compound  space group  system  method  remark  result
As3Cd2KMg2  R-3m  -  r²SCAN+D3(BJ)  doubtful: it includes the strain energy of another functional's geometry  formation energy -0.58 eV atom⁻¹
AlPtY2 (110)  P4/mmm  film thickness 10.0 Å  r²SCAN+D3(BJ)+SOC  -  surface energy 1.44 J/m^2
AlLi2Se4Tl  I-4  Va_Li^0 (site 1 of 2), 32-atom supercell, elemental reference states  SevenNet-l3i5 (machine-learned potential)  -  E_form 2.56 eV
Au5BiCu  P4/mmm  Zn_Cu, substituted fraction x = 1/4  r2SCAN meta-GGA  -  electronic DOS in a window of about ±0.4 eV centered on the Fermi energy 0.345 states/eV per atom
As3Na2Pb4Rb2Sb  Cm  -  r²SCAN-L  doubtful: it includes the strain energy of another functional's geometry  formation energy -0.39 eV atom⁻¹
CoSb2-type IrN2  -  Nb_Ir, x_Nb = 12.5%  DD-RSH-CAM  -  calculated widest gap in the density of states around E_F 0.644 eV; calculated E_gap (HOMO-LUMO) 0.644 eV
MnPt3Cu  Cmcm  (010) surface, 9.2 Å film  HSE12s  not the ground state  total magnetic moment per atom 0.99 Bohr magnetons per atom
AlInScY (110)  F-43m  film thickness 12.5 Å  HSE06 hybrid DFT  -  workfunction 3.70 eV
N4OTi8  P-4m2  N_i^0, 26-atom supercell, elemental reference states  DFT-LDA  doubtful: it includes the strain energy of another functional's geometry  E_form -4.39 eV
Ag5CuTi4  Amm2  -  r2SCAN meta-GGA  -  volume 16.6 Å³ per atom
Ag3AuSn2Te8Ti2  C2  -  r2SCAN meta-GGA  doubtful: the gap is so narrow that the bands may be inverted  average electron effective mass 0.66 m₀
Fe2Mn5 (001)  C2/c  film thickness 15.6 Å  DFT (PBEsol)  doubtful  workfunction 4.22 eV